We ran HISS on ScTi7Ni4 [Cm] (close pair) (remark: doubtful: it includes the strain energy of another functional's geometry) and found that its interaction energy of the pair (negative for attraction) is -0.229 eV.
We ran PBEsol on Cs4In2SeCl9 [Cm] (two solute atoms near each other) and found that its interaction energy of the pair (negative for attraction) is -2.351 eV.
We ran HISS on Mn6Co6WGe5 [P-62m] (middle pair) (remark: doubtful: it includes the strain energy of another functional's geometry) and found that its interaction energy of the pair (negative for attraction) is 0.515 eV.
We ran r²SCAN+rVV10 on In4Ga4SiP5Sb2 [P3m1] (distant dopant pair) (remark: doubtful: it includes the strain energy of another functional's geometry) and found that its interaction energy of the pair (negative for attraction) is -0.459 eV.
We ran vdW-DF2 on ordered PtSe1.4S0.2Te0.4 [P-1] (distant dopant pair) (remark: doubtful: it includes the strain energy of another functional's geometry) and found that its interaction energy of the pair (negative for attraction) is -0.010 eV.
When Zr9Si15Ge2C22 [Cm] (far pair) is calculated with SevenNet-0 (machine-learned potential) (remark: doubtful: the cells may differ in a second way, such as a distortion that only some of them made, so their differences needn't come from the stated change), the interaction energy of the pair (negative for attraction) is -0.449 eV.
We ran MS0 on ordered In0.125Al0.125Ga0.75Sb [Pm] (middle pair) (remark: doubtful: it includes the strain energy of another functional's geometry) and found that its interaction energy of the pair (negative for attraction) is 0.009 eV.
When Zr7TaAu2C4As2 [Cm] (distant dopant pair) is calculated with PBEsol (remark: doubtful: the cell, or its vacuum, may be too small for this result), the interaction energy of the pair (negative for attraction) is 0.012 eV.